Relaxed structures from a DFT study of AlI3 adsorbed on Al/Ni-terminated NiAl(110) precovered with 7.5 Cl per nm²

They can include metastable forms and reference structures, such as a clean host or a free molecule. Learned potentials proposed many of the starting structures, and made any amorphous part.

A slab (Al33Cl7I3Ni32), relaxed in rev-vdW-DF2 with the first 32 atoms held:
75
Lattice="9.9787 0 0 -3.3262 9.408 0 0 0 27.5" pbc="T T F"
Ni 0 0 6
Al 2.495 0 6
Ni 4.989 0 6
Al 7.484 0 6
Al -0.832 2.352 6
Ni 1.663 2.352 6
Al 4.158 2.352 6
Ni 6.652 2.352 6
Ni -1.663 4.704 6
Al 0.832 4.704 6
Ni 3.326 4.704 6
Al 5.821 4.704 6
Al -2.495 7.056 6
Ni 0 7.056 6
Al 2.495 7.056 6
Ni 4.989 7.056 6
Al 0.832 1.176 8.037
Ni 3.326 1.176 8.037
Al 5.821 1.176 8.037
Ni 8.316 1.176 8.037
Ni 0 3.528 8.037
Al 2.495 3.528 8.037
Ni 4.989 3.528 8.037
Al 7.484 3.528 8.037
Al -0.832 5.88 8.037
Ni 1.663 5.88 8.037
Al 4.158 5.88 8.037
Ni 6.653 5.88 8.037
Ni -1.663 8.232 8.037
Al 0.832 8.232 8.037
Ni 3.326 8.232 8.037
Al 5.821 8.232 8.037
Al 2.497 0 10.014
Al 7.487 0.001 10.031
Al -0.802 2.372 10.041
Al 4.169 2.357 9.999
Al 5.822 4.702 9.988
Al 2.476 7.036 10.032
Al 7.479 7.047 9.999
Ni 5.005 0 10.117
Ni 1.688 2.359 10.105
Ni 6.662 2.361 10.119
Ni -1.648 4.689 10.104
Al 0.832 4.697 10.068
Ni 3.316 4.715 10.108
Ni -0.017 7.049 10.1
Ni 4.99 7.046 10.117
Ni 6.639 9.401 10.115
Ni 3.287 1.248 11.902
Ni 8.389 1.184 11.913
Ni 5.041 3.517 11.877
Ni 6.608 5.883 11.872
Ni -1.609 8.153 11.9
Ni 3.258 8.225 11.906
Ni 1.618 5.889 12.032
Al 0.852 1.141 12.129
Ni 0.069 3.507 12.079
Al -0.842 5.845 12.146
Al 0.817 8.262 12.144
Al 5.815 1.178 12.178
Al 2.514 3.549 12.165
Al 7.503 3.522 12.169
Al 4.157 5.883 12.167
Al 5.83 8.225 12.184
Cl 4.079 0.471 13.961
Cl 7.249 1.715 13.987
Cl 4.095 4.131 13.957
Cl 7.554 5.314 13.954
Cl 4.351 7.674 13.972
Cl -2.452 8.888 13.951
Cl 1.345 6.526 14.473
I 0.441 3.008 14.754
Al 0.959 5.184 16.212
I -1.09 5.915 17.431
I 3.042 4.821 17.534

A slab (Al33Cl7I3Ni32), relaxed in rev-vdW-DF2 with the first 32 atoms held:
75
Lattice="9.9787 0 0 -3.3262 9.408 0 0 0 27.5" pbc="T T F"
Ni 0 0 6
Al 2.495 0 6
Ni 4.989 0 6
Al 7.484 0 6
Al -0.832 2.352 6
Ni 1.663 2.352 6
Al 4.158 2.352 6
Ni 6.652 2.352 6
Ni -1.663 4.704 6
Al 0.832 4.704 6
Ni 3.326 4.704 6
Al 5.821 4.704 6
Al -2.495 7.056 6
Ni 0 7.056 6
Al 2.495 7.056 6
Ni 4.989 7.056 6
Al 0.832 1.176 8.037
Ni 3.326 1.176 8.037
Al 5.821 1.176 8.037
Ni 8.316 1.176 8.037
Ni 0 3.528 8.037
Al 2.495 3.528 8.037
Ni 4.989 3.528 8.037
Al 7.484 3.528 8.037
Al -0.832 5.88 8.037
Ni 1.663 5.88 8.037
Al 4.158 5.88 8.037
Ni 6.653 5.88 8.037
Ni -1.663 8.232 8.037
Al 0.832 8.232 8.037
Ni 3.326 8.232 8.037
Al 5.821 8.232 8.037
Al 4.137 2.331 10.025
Al 9.146 2.353 9.976
Al 0.836 4.725 9.994
Al 5.821 4.708 9.971
Al -2.481 7.081 10.025
Al 2.497 7.072 10.013
Al 4.15 9.392 10.014
Ni 1.643 2.342 10.142
Ni 6.63 2.313 10.12
Ni -1.665 4.732 10.085
Ni 3.326 4.708 10.126
Ni 4.989 7.05 10.129
Ni 0.01 7.089 10.15
Ni -3.317 9.406 10.102
Al -0.843 9.388 10.075
Ni 1.65 9.401 10.204
Ni 0.057 3.512 11.828
Ni 5.008 3.538 11.845
Ni 8.285 1.223 11.852
Ni 6.657 5.893 11.868
Ni 1.598 5.951 11.891
Ni 3.278 8.273 11.928
Ni 3.392 1.105 11.965
Al 7.515 3.531 12.08
Ni -1.723 8.192 12.124
Al 0.888 1.132 12.219
Al 2.494 3.52 12.194
Al -0.874 5.924 12.169
Al 4.107 5.912 12.189
Al 5.855 8.235 12.179
Al 5.845 1.197 12.368
Al 0.799 8.224 12.384
Cl 5.607 4.796 13.708
Cl 9.291 1.149 13.88
Cl -0.916 4.277 13.868
Cl 2.382 5.169 13.913
Cl 4.338 7.794 13.944
Cl 2.724 1.997 13.966
Cl 6.109 1.614 14.502
Al -1.814 8.099 14.709
I 0.86 8.036 15.104
I 7.345 6.166 16.215
I 1.078 0.496 16.567

A slab (Al33Cl7I3Ni32), relaxed in rev-vdW-DF2 with the first 32 atoms held:
75
Lattice="9.9787 0 0 -3.3262 9.408 0 0 0 27.5" pbc="T T F"
Ni 0 0 6
Al 2.495 0 6
Ni 4.989 0 6
Al 7.484 0 6
Al -0.832 2.352 6
Ni 1.663 2.352 6
Al 4.158 2.352 6
Ni 6.652 2.352 6
Ni -1.663 4.704 6
Al 0.832 4.704 6
Ni 3.326 4.704 6
Al 5.821 4.704 6
Al -2.495 7.056 6
Ni 0 7.056 6
Al 2.495 7.056 6
Ni 4.989 7.056 6
Al 0.832 1.176 8.037
Ni 3.326 1.176 8.037
Al 5.821 1.176 8.037
Ni 8.316 1.176 8.037
Ni 0 3.528 8.037
Al 2.495 3.528 8.037
Ni 4.989 3.528 8.037
Al 7.484 3.528 8.037
Al -0.832 5.88 8.037
Ni 1.663 5.88 8.037
Al 4.158 5.88 8.037
Ni 6.653 5.88 8.037
Ni -1.663 8.232 8.037
Al 0.832 8.232 8.037
Ni 3.326 8.232 8.037
Al 5.821 8.232 8.037
Al 2.495 0.017 10.021
Al 7.492 0.016 10.034
Al 9.135 2.339 10.034
Al 4.173 2.37 10.031
Al 0.825 4.708 10
Al 5.809 4.684 10.031
Al 2.489 7.061 9.999
Al 7.468 7.05 10.021
Ni 4.971 0.001 10.106
Ni 6.665 2.344 10.099
Ni 1.661 2.375 10.113
Ni 3.331 4.7 10.108
Ni 8.308 4.721 10.106
Ni 0.001 7.055 10.124
Ni 4.967 7.051 10.113
Ni -3.32 9.404 10.105
Ni 3.382 1.197 11.915
Ni 0.047 3.498 11.889
Ni 6.652 5.82 11.914
Ni 1.63 5.904 11.873
Ni 3.37 8.198 11.889
Ni -1.733 8.281 11.902
Ni 5.063 3.476 12.042
Al 5.826 1.141 12.13
Al 0.84 1.19 12.148
Ni 8.325 1.169 12.054
Al 7.519 3.535 12.131
Al 5.811 8.219 12.147
Al 2.524 3.528 12.166
Al -0.837 5.898 12.185
Al 4.168 5.853 12.166
Al 0.813 8.232 12.185
Cl -0.835 4.244 13.936
Cl 2.371 8.78 13.936
Cl 2.204 1.646 14.009
Cl 2.549 5.254 13.966
Cl 5.835 6.78 14.008
Cl -0.824 7.637 13.961
Cl 8.592 0.98 14.495
I 5.449 3.202 14.76
Al 7.342 1.866 16.137
I 6.207 0.09 17.477
I 8.637 3.531 17.474

A slab (Al33Cl7I3Ni32), relaxed in rev-vdW-DF2 with the first 32 atoms held:
75
Lattice="9.9787 0 0 -3.3262 9.408 0 0 0 27.5" pbc="T T F"
Ni 0 0 6
Al 2.495 0 6
Ni 4.989 0 6
Al 7.484 0 6
Al -0.832 2.352 6
Ni 1.663 2.352 6
Al 4.158 2.352 6
Ni 6.652 2.352 6
Ni -1.663 4.704 6
Al 0.832 4.704 6
Ni 3.326 4.704 6
Al 5.821 4.704 6
Al -2.495 7.056 6
Ni 0 7.056 6
Al 2.495 7.056 6
Ni 4.989 7.056 6
Al 0.832 1.176 8.037
Ni 3.326 1.176 8.037
Al 5.821 1.176 8.037
Ni 8.316 1.176 8.037
Ni 0 3.528 8.037
Al 2.495 3.528 8.037
Ni 4.989 3.528 8.037
Al 7.484 3.528 8.037
Al -0.832 5.88 8.037
Ni 1.663 5.88 8.037
Al 4.158 5.88 8.037
Ni 6.653 5.88 8.037
Ni -1.663 8.232 8.037
Al 0.832 8.232 8.037
Ni 3.326 8.232 8.037
Al 5.821 8.232 8.037
Al 2.489 0.005 10.021
Al -0.824 2.339 10.02
Al 4.169 2.364 10.026
Al 0.851 4.712 10.012
Al 5.824 4.689 10.023
Al 7.479 7.047 10.012
Al 2.506 7.057 10.01
Al 4.158 9.39 10.015
Ni 6.674 2.342 10.087
Ni 1.666 2.362 10.141
Ni -1.653 4.716 10.109
Ni 3.348 4.698 10.127
Ni 0.01 7.048 10.117
Ni 4.985 7.049 10.125
Ni -3.322 9.392 10.138
Ni 1.637 9.405 10.07
Ni 3.414 1.145 11.929
Ni 8.231 1.175 11.93
Ni 0.064 3.509 11.879
Ni 6.686 5.827 11.917
Ni 1.669 5.94 11.911
Ni -1.714 8.242 11.89
Ni 3.301 8.234 11.948
Ni 5.041 3.507 11.983
Al 5.824 1.163 12.099
Al 7.521 3.525 12.144
Al 0.823 1.171 12.206
Al 2.525 3.521 12.199
Al -0.817 5.88 12.19
Al 4.174 5.867 12.18
Al 0.826 8.226 12.164
Al 5.809 8.235 12.198
Cl 9.205 0.645 13.978
Cl 2.381 1.736 13.961
Cl -0.825 4.171 13.967
Cl 2.532 5.184 13.989
Cl 5.795 6.621 13.998
Cl -0.707 7.68 13.976
I 5.631 3.059 14.656
Cl 2.801 8.546 14.672
Al 5.838 0.75 16.143
I 3.656 0.489 17.323
I 7.878 1.174 17.515

A slab (Al33Cl7I3Ni32), relaxed in rev-vdW-DF2 with the first 32 atoms held:
75
Lattice="9.9787 0 0 -3.3262 9.408 0 0 0 27.5" pbc="T T F"
Ni 0 0 6
Al 2.495 0 6
Ni 4.989 0 6
Al 7.484 0 6
Al -0.832 2.352 6
Ni 1.663 2.352 6
Al 4.158 2.352 6
Ni 6.652 2.352 6
Ni -1.663 4.704 6
Al 0.832 4.704 6
Ni 3.326 4.704 6
Al 5.821 4.704 6
Al -2.495 7.056 6
Ni 0 7.056 6
Al 2.495 7.056 6
Ni 4.989 7.056 6
Al 0.832 1.176 8.037
Ni 3.326 1.176 8.037
Al 5.821 1.176 8.037
Ni 8.316 1.176 8.037
Ni 0 3.528 8.037
Al 2.495 3.528 8.037
Ni 4.989 3.528 8.037
Al 7.484 3.528 8.037
Al -0.832 5.88 8.037
Ni 1.663 5.88 8.037
Al 4.158 5.88 8.037
Ni 6.653 5.88 8.037
Ni -1.663 8.232 8.037
Al 0.832 8.232 8.037
Ni 3.326 8.232 8.037
Al 5.821 8.232 8.037
Al 7.499 0.006 10.031
Al 4.15 2.329 9.994
Al 9.146 2.337 10.031
Al 0.823 4.68 9.996
Al 5.838 4.718 10
Al 2.516 7.072 9.995
Ni 5.006 0.016 10.119
Ni 9.977 0.002 10.148
Ni 1.639 2.311 10.107
Ni 6.658 2.349 10.141
Ni 3.344 4.691 10.073
Ni 8.306 4.683 10.122
Ni 0.009 7.05 10.088
Al -2.476 7.082 10.068
Ni 5.022 7.092 10.108
Al -0.851 9.381 10.067
Ni 5.005 3.507 11.825
Ni 1.639 5.901 11.818
Ni 3.276 1.175 11.938
Ni 0.037 3.483 11.935
Ni 6.635 5.928 11.943
Ni 3.383 8.211 11.935
Ni 8.44 1.091 11.974
Al 2.498 3.536 12.069
Al -0.837 5.887 12.096
Al 4.157 5.871 12.071
Ni -1.648 8.223 12.139
Al 0.823 8.237 12.096
Al 5.88 1.16 12.18
Al 7.51 3.485 12.191
Al 0.875 1.178 12.317
Al 5.833 8.194 12.317
Cl 4.368 1.88 13.85
Cl 6.389 4.705 13.88
Cl 2.895 5.025 13.935
Cl 7.583 1.707 13.977
Cl -0.382 4.598 13.95
Cl 2.187 8.27 13.952
Cl -1.061 7.8 14.501
I 1.031 1.789 15.326
I 5.303 7.86 15.331
Al -2.37 8.733 16.005
I -1.638 8.217 18.316

A slab (Al33Cl7I3Ni32), relaxed in rev-vdW-DF2 with the first 32 atoms held:
75
Lattice="9.9787 0 0 -3.3262 9.408 0 0 0 27.5" pbc="T T F"
Ni 0 0 6
Al 2.495 0 6
Ni 4.989 0 6
Al 7.484 0 6
Al -0.832 2.352 6
Ni 1.663 2.352 6
Al 4.158 2.352 6
Ni 6.652 2.352 6
Ni -1.663 4.704 6
Al 0.832 4.704 6
Ni 3.326 4.704 6
Al 5.821 4.704 6
Al -2.495 7.056 6
Ni 0 7.056 6
Al 2.495 7.056 6
Ni 4.989 7.056 6
Al 0.832 1.176 8.037
Ni 3.326 1.176 8.037
Al 5.821 1.176 8.037
Ni 8.316 1.176 8.037
Ni 0 3.528 8.037
Al 2.495 3.528 8.037
Ni 4.989 3.528 8.037
Al 7.484 3.528 8.037
Al -0.832 5.88 8.037
Ni 1.663 5.88 8.037
Al 4.158 5.88 8.037
Ni 6.653 5.88 8.037
Ni -1.663 8.232 8.037
Al 0.832 8.232 8.037
Ni 3.326 8.232 8.037
Al 5.821 8.232 8.037
Al 7.482 0.001 10.014
Al -0.826 2.361 9.998
Al 4.177 2.372 10.031
Al 0.831 4.706 9.988
Al 7.455 7.037 10.041
Al 2.484 7.051 10
Al -0.834 9.407 10.032
Ni 0.014 0.008 10.115
Ni 4.974 0.001 10.117
Ni 1.663 2.362 10.117
Ni 6.669 2.359 10.101
Ni 3.337 4.693 10.11
Al 5.821 4.711 10.068
Ni 8.301 4.72 10.103
Ni -0.009 7.046 10.118
Ni 4.965 7.049 10.105
Ni 3.396 1.184 11.906
Ni 8.263 1.257 11.899
Ni 0.045 3.525 11.872
Ni 1.612 5.892 11.877
Ni -1.735 8.224 11.914
Ni 3.366 8.16 11.902
Ni 5.036 3.519 12.031
Al 5.837 1.146 12.144
Al 7.496 3.563 12.145
Ni 6.585 5.903 12.079
Al 5.801 8.268 12.127
Al 0.823 1.184 12.183
Al 2.496 3.525 12.168
Al -0.85 5.887 12.169
Al 4.139 5.859 12.165
Al 0.838 8.23 12.177
Cl 9.109 0.524 13.95
Cl 2.306 1.743 13.971
Cl -0.899 4.1 13.954
Cl 2.559 5.283 13.958
Cl -0.594 7.703 13.987
Cl 2.577 8.939 13.961
Cl 5.314 2.886 14.478
I 6.218 6.406 14.756
Al 5.696 4.235 16.211
I 7.745 3.507 17.436
I 3.611 4.601 17.53

A slab (Al33Cl7I3Ni32), relaxed in rev-vdW-DF2 with the first 32 atoms held:
75
Lattice="9.9787 0 0 -3.3262 9.408 0 0 0 25" pbc="T T F"
Ni 0 0 6
Al 2.495 0 6
Ni 4.989 0 6
Al 7.484 0 6
Al -0.832 2.352 6
Ni 1.663 2.352 6
Al 4.158 2.352 6
Ni 6.652 2.352 6
Ni -1.663 4.704 6
Al 0.832 4.704 6
Ni 3.326 4.704 6
Al 5.821 4.704 6
Al -2.495 7.056 6
Ni 0 7.056 6
Al 2.495 7.056 6
Ni 4.989 7.056 6
Al 0.832 1.176 8.037
Ni 3.326 1.176 8.037
Al 5.821 1.176 8.037
Ni 8.316 1.176 8.037
Ni 0 3.528 8.037
Al 2.495 3.528 8.037
Ni 4.989 3.528 8.037
Al 7.484 3.528 8.037
Al -0.832 5.88 8.037
Ni 1.663 5.88 8.037
Al 4.158 5.88 8.037
Ni 6.653 5.88 8.037
Ni -1.663 8.232 8.037
Al 0.832 8.232 8.037
Ni 3.326 8.232 8.037
Al 5.821 8.232 8.037
Al 7.495 0.026 10.026
Al 4.156 2.347 10.003
Al 9.126 2.333 10.027
Al 0.81 4.689 10.01
Al 5.825 4.707 10.003
Al -2.488 7.059 10.015
Al 2.502 7.081 10.01
Al -0.832 9.401 10.015
Ni 5.004 0.001 10.141
Ni 1.658 2.335 10.118
Ni -1.659 4.689 10.141
Ni 3.302 4.721 10.099
Ni -0.025 7.074 10.137
Ni 5.004 7.067 10.117
Ni -3.323 9.406 10.063
Ni 6.646 2.357 10.155
Ni 1.68 5.868 11.839
Ni 3.274 1.208 11.882
Ni -0.112 3.522 11.913
Ni 5.036 3.495 11.88
Ni 6.606 5.918 11.882
Ni 3.295 8.339 11.912
Ni -1.712 8.267 11.951
Ni 8.332 1.164 12.051
Al 2.52 3.544 12.14
Al 4.151 5.85 12.139
Al 0.783 1.193 12.18
Al -0.85 5.906 12.202
Al 0.801 8.241 12.203
Al 5.789 8.272 12.179
Al 5.846 1.196 12.291
Al 7.474 3.497 12.293
Cl 1.085 3.167 13.882
Cl 4.141 4.128 13.932
Cl 0.814 6.484 13.945
Cl 4.035 7.329 13.88
Cl 4.153 0.5 13.955
Cl 7.57 5.331 13.956
I -2.351 8.721 14.491
Cl 6.586 2.406 14.627
Al 8.424 1.099 14.882
I -0.368 2.576 16.662
I 4.083 8.898 16.655

A slab (Al32Cl7Ni32), relaxed in rev-vdW-DF2 with the first 32 atoms held:
71
Lattice="9.9787 0 0 -3.3262 9.408 0 0 0 27.5" pbc="T T F"
Ni 0 0 6
Al 2.495 0 6
Ni 4.989 0 6
Al 7.484 0 6
Al -0.832 2.352 6
Ni 1.663 2.352 6
Al 4.158 2.352 6
Ni 6.652 2.352 6
Ni -1.663 4.704 6
Al 0.832 4.704 6
Ni 3.326 4.704 6
Al 5.821 4.704 6
Al -2.495 7.056 6
Ni 0 7.056 6
Al 2.495 7.056 6
Ni 4.989 7.056 6
Al 0.832 1.176 8.037
Ni 3.326 1.176 8.037
Al 5.821 1.176 8.037
Ni 8.316 1.176 8.037
Ni 0 3.528 8.037
Al 2.495 3.528 8.037
Ni 4.989 3.528 8.037
Al 7.484 3.528 8.037
Al -0.832 5.88 8.037
Ni 1.663 5.88 8.037
Al 4.158 5.88 8.037
Ni 6.653 5.88 8.037
Ni -1.663 8.232 8.037
Al 0.832 8.232 8.037
Ni 3.326 8.232 8.037
Al 5.821 8.232 8.037
Al 7.487 0.001 10.019
Al -0.821 2.342 10.01
Al 4.175 2.36 10.025
Al 0.846 4.697 10.01
Al 5.83 4.696 9.999
Al -2.484 7.051 9.999
Al 2.496 7.055 10.018
Ni 4.966 7.073 10.04
Al -0.831 9.39 10.026
Ni 1.67 2.347 10.125
Ni 6.676 2.337 10.139
Ni -1.66 4.701 10.105
Ni 3.358 4.708 10.131
Ni 0.022 7.038 10.136
Ni 6.659 9.379 10.131
Ni 4.982 0.008 10.152
Ni 3.385 1.138 11.898
Ni 8.3 1.198 11.907
Ni 0.054 3.49 11.902
Ni 5.009 3.595 11.924
Ni 1.638 5.891 11.906
Ni 6.668 5.871 11.89
Ni -1.718 8.192 11.923
Ni 3.403 8.178 11.92
Al 0.843 1.153 12.179
Al 5.835 1.177 12.232
Al 2.519 3.527 12.178
Al 7.496 3.535 12.198
Al -0.832 5.868 12.194
Al 4.219 5.887 12.192
Al 0.835 8.221 12.226
Al 5.835 8.175 12.192
Cl 9.171 0.424 13.996
Cl 2.437 1.807 13.974
Cl 5.838 2.828 14.03
Cl -0.884 4.16 13.998
Cl 2.66 5.334 13.996
Cl -0.719 7.683 14.03
Cl 2.511 8.817 13.989
